Formula, Case, Functional, Remark, "Core-level Mo 3d5/2 binding energy (from the Fermi level, calibrated to one measured line) [eV]", Core-level Mo 3d5/2 binding-energy shift (relative to the substrate's own line) [eV]
Mo(110)-(2×1) with 0.5 ML of O in threefold hollow sites, "surface Mo atom (bonded to H, O and 10 Mo; 1.2 Å below the adsorbate-free surface's top heavy atom; one of 2 alike) beside reacted AsH3 (split into AsH (on Mo) and 2 × H (on Mo)), coverage 0.89 per nm²", PBEsol ΔSCF on r2SCAN+rVV10 geometries, "its lab check passed, but had no case like this; other products may be lower", 228.00, 0.10